We ran r2SCAN on orthorhombic HfZr₂N [#36] and found that its volumetric mass density is 8.71 g/cm3, its formation energy ΔE_cp relative to the most competing phases is 14 meV/atom and its total DOS at the Fermi energy is 0.60 per eV per atom.

When ZnSeS [P213] is calculated with HSE06, the computed electronic band gap is 2.03 eV.

We ran r2SCAN on CrB4 [Pnnm] and found that its hyperbolic bandwidth is 0.00 eV, its CIELAB chroma is 6, its lightness L* is 72, its color coordinate a* is 3, its CIE 1976 colour parameter b* is -5 and its plasma energy (minimum over polarisation directions) is 1.28 eV.

When tetragonal Li₂AcAlS₄ [#121] is calculated with time-dependent LDA, the energy loss at the strongest EEL peak by time-dependent density functional theory is 19.1 eV.

We ran r2SCAN on kesterite Ag2ZnGeS4 [I-4] and found that its r2SCAN electronic dielectric constant is 6.48.

We ran r2SCAN on tetragonal TcAlSi [#129] and found that its net magnetic moment μ is 0.00 μ_B/atom.

We ran r2SCAN on rhombohedral Li₂Rh [#155] and found that its net magnetic moment μ is 0.00 μ_B/atom.

We ran r2SCAN+rVV10 on BiMgCdAlTe2 [R3m] and found that its net magnetic moment μ is 0.00 μ_B/atom.

We ran r2SCAN on Tb2Au2In [P4/mbm] and found that its formation energy from the elements is -0.93 eV atom⁻¹.

When rhombohedral BeSiF₆ [#148] (temperature: 300) is calculated with Boltzmann equation in r2SCAN, the directionally averaged lattice contribution to the thermal conductivity at 300 K (DFT, r2SCAN) is 4.9 W/mK, the smallest principal value of the lattice thermal conductivity tensor at 300 K from the Boltzmann transport equation with r²SCAN is 4.39 W/mK, the κ_ph anisotropy ratio (max/min, 300 K, r2SCAN-BTE) is 1.32, the ⟨Γ/ω⟩ (phonon BTE, r2SCAN, 300 K) is 6.17 % and the relative coherence contribution to the lattice thermal conductivity at 300 K (BTE, r2SCAN) is 16.88 %.

When HgZnTe2 [Pna21] is calculated with r2SCAN, the shear modulus is 18 GPa and the elastic modulus is 49 GPa.

We ran r2SCAN+rVV10 on orthorhombic InGaGeAs₂ [#44] and found that its net magnetic moment μ is 0.00 μ_B/atom.

We ran r2SCAN on monoclinic BaCuAuO₄ [#12] and found that its volumetric mass density is 6.62 g/cm3, its formation energy ΔE_cp relative to the most competing phases is 63 meV/atom and its atomization energy per atom is 4.23 eV atom⁻¹.

When BiScTe3 [Pnma] (temperature: 300) is calculated with r2SCAN+rVV10, the phonon thermal conductivity κ_ph in the direction where it is highest, from the Boltzmann equation with r2SCAN at 300 K is 1.77 W/mK, the direction-averaged phonon thermal conductivity of the isotopically pure crystal at 300 K from the Boltzmann transport equation with r2SCAN is 1.00 W/mK, the τ_4ph⁻¹/τ_tot⁻¹ for heat-carrying modes (r2SCAN-BTE, T = 300 K) is 11.1 %, the phonon MFP at 50% of cumulative κ_L at 300 K from the Boltzmann transport equation with r2SCAN is 26.1 nm, the κ_ph,a (300 K, r2SCAN BTE) is 0.75 W/mK and the lattice thermal conductivity along the b axis at 300 K (BTE, r2SCAN) is 1.77 W/mK.

We ran r2SCAN+rVV10 on chalcopyrite Ga₀.₅Al₀.₅N and found that its shear modulus is 121 GPa and its elastic modulus is 304 GPa.

When monoclinic silver dicyanamide (AgC₂N₃) [#11] is calculated with r2SCAN+rVV10, the highest Γ-point phonon frequency without LO–TO splitting is 2389 cm-1, the wavenumber of the most intense Raman band in the 120–400 cm⁻¹ region is 219 cm-1, the Raman scattering efficiency of the strongest peak in the 120–400 cm⁻¹ range is 609.4 10⁻⁹ per cm and steradian, the fraction of the full spectrum's integrated Raman intensity due to the strongest line from 120 to 400 cm⁻¹ is 22 % and the differential Raman cross-section per unit volume summed over all non-LO lines between 120 and 400 cm⁻¹ is 641.5 10⁻⁹ per cm and steradian.